{"formula": "BrCl", "sg": "Cmcm, orthorhombic", "xc": "optB86b-vdW", "net moment [μB/atom]": 0.00}
{"formula": "LiYb2In3", "sg": "P-6m2, hexagonal", "xc": "r2SCAN", "net moment [μB/atom]": 0.00}